Simulation summary

compound; space group; case; theory; remark; result
cubic ZnS(111)A on Sr3GaN3(0001); -; -; r²SCAN+rVV10 with HSE06 band edges; -; "hole barrier from ZnS into Sr3GaN3 0.320 eV; electron barrier from Sr3GaN3 into ZnS 2.30 eV"
Al0.1875Ga0.8125P/Al0.375Ga0.625As0.625P0.375 heterojunction, strained to Al0.375Ga0.625P (001); -; -; HSE06 + spin-orbit coupling; -; "electron barrier from Al0.1875Ga0.8125P into Al0.375Ga0.625As0.625P0.375 -0.102 eV; hole barrier from Al0.1875Ga0.8125P into Al0.375Ga0.625As0.625P0.375 -0.365 eV; calculated bandgap of Al0.1875Ga0.8125P 2.24 eV; calculated bandgap of Al0.375Ga0.625As0.625P0.375 1.78 eV"
La3AlGe; Fmmm; (115)-oriented surface; r²SCAN; -; WF 3.09 eV
Pbcn W2C(111) on P4132 Nb3Al2C(100); -; -; r²SCAN+rVV10; -; "work of separation 4.97 J m-2; shortest interatomic distance across the interface 2.10 angstrom; ΔΦ (W2C relative to Nb3Al2C) 0.239 eV"
Ba2ZnAs2(010) on top of CdZnTe2(100) [zincblende (110)]; -; -; r²SCAN+rVV10; -; "work of separation 0.501 J m-2; shortest interatomic distance across the interface 2.80 angstrom; interface dipole Δ -1.96 eV"
GaS(0001) on NdCuS2(001); -; -; r²SCAN+rVV10 with HSE06 band edges; 4f levels left out; "hole barrier from GaS into NdCuS2 -0.452 eV; electron barrier from NdCuS2 into GaS -0.245 eV"
cubic ZnS(110) on Cu3NbS4(110); -; -; r²SCAN+rVV10 with HSE06 band edges; -; "hole barrier from ZnS into Cu3NbS4 -0.803 eV; electron barrier from Cu3NbS4 into ZnS 0.0229 eV"
BaS(100) on MgTe2(100); -; -; r²SCAN+rVV10 with HSE06 band edges; -; "hole barrier from BaS into MgTe2 -0.338 eV; electron barrier from MgTe2 into BaS 0.985 eV"
Cmcm YGe3(010) on F-43m GaAs(110); -; -; r²SCAN+rVV10; this method failed a lab check: work of separation; work of separation 1.67 J m-2
Fd-3m C(111) on I-42d CuInS2(101); -; -; r²SCAN+rVV10; -; shortest interatomic distance across the interface 1.83 angstrom
Sn(100) on top of Ta2Se(001); -; -; r²SCAN+rVV10; -; "work of separation 0.522 J m-2; shortest interatomic distance across the interface 3.31 angstrom; ΔΦ (Sn relative to Ta2Se) 0.465 eV"
AlSb(111)B on top of WSe2(0001); -; -; r²SCAN+rVV10; -; "work of separation 0.357 J m-2; shortest interatomic distance across the interface 2.53 angstrom; interface dipole Δ 0.522 eV"
Pmc21 AlGaN2(110) [wurtzite (10-10)] on P63/mmc MoTe2(0001), fit 2; -; -; r²SCAN+rVV10 with HSE06 band edges; -; "hole barrier from AlGaN2 into MoTe2 -1.45 eV; electron barrier from MoTe2 into AlGaN2 1.73 eV"
vertical AlOCl/ZrS2 heterostructure of monolayers; -; -; r²SCAN+rVV10; -; "binding energy between the layers 11.4 meV Å⁻²; interlayer spacing 3.34 angstrom; interface dipole Δ -0.0809 eV"
SiGe(100)–Ta interface; -; -; r²SCAN; -; γ_int 0.365 J m-2
Nb5Ge3(110) on top of AlSb(110); -; -; r²SCAN+rVV10; this method failed a lab check: work of separation; work of separation 2.29 J m-2